Q: What does vdW-DF2 give for the titanium ruthenium rhodium germanide TiRuRhGe [F-43m] (on the lattice of MnRuRhGe)?
A: The DOS within ~0.2 eV of EF is 1.377 states/eV per atom and the average Fermi velocity is 1.592 10⁵ m/s.

Q: What does LDA give for SnGe [R-3m] (at 0.5 GPa)?
A: The DOS within ~0.2 eV of EF is 0.177 states/eV per atom and the average Fermi velocity is 5.163 10⁵ m/s.

Q: What does PBEsol give for the indium aluminum gallium sulfide In2AlGaS4 [I-42m] (on the lattice of In2AlGaSe4)?
A: The DOS within ~0.2 eV of EF is 0.122 states/eV per atom.

Task: estimate the MGGAC result for FeB-type titanium monosilicide [Pnma] (+3.38% shear strain between [100] and [010]).
Answer: DOS within ~0.2 eV of EF 0.264 states/eV per atom

Task: estimate the HSE06 result for Pb2Si3 [C2/m] (on the lattice of Sn2Si3).
Answer: DOS within ~0.2 eV of EF 0.041 states/eV per atom

Q: What does r²SCAN+SOC give for Ba2Co2OSe2F2 [I4/mmm]?
A: The DOS within ~0.2 eV of EF is 0.217 states/eV per atom, the largest local magnetic moment (spin contribution) is 2.542 Bohr magnetons and the largest magnitude of the atomic orbital moment μL is 0.070 Bohr magnetons.

Q: What does r²SCAN give for Hf2WPd [P4/mmm] (+3% uniaxial strain along [110])?
A: The DOS within ~0.2 eV of EF is 0.670 states/eV per atom, the average Fermi velocity is 4.446 10⁵ m/s, the energy difference ΔE with respect to the unstrained lattice is 9.136 meV atom⁻¹ and the uniaxial stress (tension positive) is 5.277 GPa.

Q: What does MS-B86bl give for Ca2CuO3 [Immm] (on the lattice of Sr2CuO3)?
A: The DOS within ~0.2 eV of EF is 0.129 states/eV per atom.

Q: What does PBEsol give for intermetallic CoNi2 [I4/mmm] (+1% biaxial strain in the (001) plane)?
A: The DOS within ~0.2 eV of EF is 1.026 states/eV per atom, the average Fermi velocity is 3.284 10⁵ m/s, the spin polarization around the Fermi energy is -69.20 %, the largest local magnetic moment (spin contribution) is 1.732 Bohr magnetons, the energy difference ΔE with respect to the unstrained lattice is 2.158 meV atom⁻¹ and the ⟨σ∥⟩ (tension positive) is 3.129 GPa.

Q: What does TM give for intermetallic CuNiIn3 [P3m1] (on the lattice of PdNiIn3)?
A: The DOS within ~0.2 eV of EF is 0.252 states/eV per atom.

Task: estimate the r²SCAN+SOC result for Sc3IrGa2AlGe2 [Amm2].
Answer: DOS within ~0.2 eV of EF 0.269 states/eV per atom

Task: estimate the vdW-DF3-opt1 result for intermetallic Y2ZnAl [Amm2].
Answer: DOS within ~0.2 eV of EF 1.061 states/eV per atom, average Fermi velocity 2.376 10⁵ m/s and relative energy vs. the Fm-3m polymorph 42.73 meV atom⁻¹

Q: What does r²SCAN+SOC give for intermetallic TiNbMo [Imma]?
A: The DOS within ~0.2 eV of EF is 1.082 states/eV per atom.

Task: estimate the r²SCAN result for intermetallic SrAlZn2Ga [Imm2].
Answer: DOS within ~0.2 eV of EF 0.313 states/eV per atom, direction-averaged Drude plasma frequency 5.653 eV and orientationally averaged ρλ figure of merit 14.07 10⁻¹⁶ Ω m²

Task: estimate the PBEsol result for intermetallic CaNi3Zn2 [P6/mmm] (on the lattice of CaNi3Al2).
Answer: DOS within ~0.2 eV of EF 0.523 states/eV per atom, largest local magnetic moment (spin contribution) 0.000 Bohr magnetons, direction-averaged Drude plasma frequency 4.535 eV, bare in-plane plasma frequency ωp,ab 2.990 eV, ωp ∥ c 6.620 eV and orientationally averaged ρλ figure of merit 12.47 10⁻¹⁶ Ω m²

Q: What does AM05+SOC give for full-Heusler FeCo2Ge (+1.6% uniaxial strain along [111], other dimensions held)?
A: The DOS within ~0.2 eV of EF is 1.071 states/eV per atom, the largest local magnetic moment (spin contribution) is 2.812 Bohr magnetons and the largest magnitude of the atomic orbital moment μL is 0.074 Bohr magnetons.

Q: What does LDA give for the manganese iron silicide MnFe2Si [Fm-3m] (+1.2% shear strain between [110] and [001])?
A: The DOS within ~0.2 eV of EF is 0.983 states/eV per atom, the average Fermi velocity is 1.375 10⁵ m/s, the spin polarization around the Fermi energy is 97.72 % and the largest local magnetic moment (spin contribution) is 2.776 Bohr magnetons.

Task: estimate the LDA result for intermetallic CrIr3 [Pm-3m] (+1.5% biaxial strain in the (110) plane).
Answer: DOS within ~0.2 eV of EF 0.760 states/eV per atom, average Fermi velocity 5.326 10⁵ m/s, spin polarization around the Fermi energy 37.42 %, largest local magnetic moment (spin contribution) 1.436 Bohr magnetons, energy difference ΔE with respect to the unstrained lattice 14.61 meV atom⁻¹ and ⟨σ∥⟩ (tension positive) 11.55 GPa

Q: What does r²SCAN give for intermetallic VW [Cmmm]?
A: The DOS within ~0.2 eV of EF is 0.915 states/eV per atom, the average Fermi velocity is 4.902 10⁵ m/s, the direction-averaged Drude plasma frequency is 7.185 eV and the orientationally averaged ρλ figure of merit is 5.909 10⁻¹⁶ Ω m².

Task: estimate the HSE06 result for Pd2Si (palladium silicide) [P4/nmm].
Answer: DOS within ~0.2 eV of EF 0.106 states/eV per atom

Q: What does PBEsol+SOC give for intermetallic CuIr2 [P-3m1]?
A: The DOS within ~0.2 eV of EF is 0.758 states/eV per atom.

Task: estimate the HSE06 result for intermetallic WIr2Cu [I4/mmm].
Answer: DOS within ~0.2 eV of EF 0.326 states/eV per atom and average Fermi velocity 7.589 10⁵ m/s

Task: estimate the PBEsol result for HfTaCSb [P63mc] (on the lattice of HfZrCSb).
Answer: DOS within ~0.2 eV of EF 0.469 states/eV per atom

Task: estimate the HSE06 result for the hafnium indium nitride Hf3InN [Pmmm].
Answer: DOS within ~0.2 eV of EF 0.433 states/eV per atom

Q: What does HISS give for the hafnium molybdenum silicide Hf2MoSi6 [C222]?
A: The DOS within ~0.2 eV of EF is 0.183 states/eV per atom.

Q: What does r²SCAN+rVV10 give for Sc3NiCu2 [P4/mmm]?
A: The DOS within ~0.2 eV of EF is 0.662 states/eV per atom.

Q: What does HSE06 give for CaLaNi2Si4 [Amm2] (+1% biaxial strain in the (100) plane)?
A: The DOS within ~0.2 eV of EF is 0.314 states/eV per atom, the energy difference ΔE with respect to the unstrained lattice is 2.305 meV atom⁻¹ and the ⟨σ∥⟩ (tension positive) is 2.049 GPa.

Task: estimate the LAK result for Ti4PdAu [Cmmm].
Answer: DOS within ~0.2 eV of EF 0.519 states/eV per atom

Q: What does HISS give for intermetallic Ti3Ag [Pm-3n]?
A: The DOS within ~0.2 eV of EF is 0.715 states/eV per atom.

Q: What does HSE06+D3(BJ) give for ZrPt2S2Se4 [P3m1] (+4.5% shear strain between [11-20] and [1-100])?
A: The DOS within ~0.2 eV of EF is 0.099 states/eV per atom, the energy difference ΔE with respect to the unstrained lattice is 8.255 meV atom⁻¹ and the τ_shear is 2.971 GPa.

Q: What does optPBE-vdW give for Ni2Ge (dinickel germanide) [P63/mmc]?
A: The DOS within ~0.2 eV of EF is 0.645 states/eV per atom.

Task: estimate the optB88-vdW result for intermetallic ZrVSn [P4/nmm].
Answer: DOS within ~0.2 eV of EF 0.558 states/eV per atom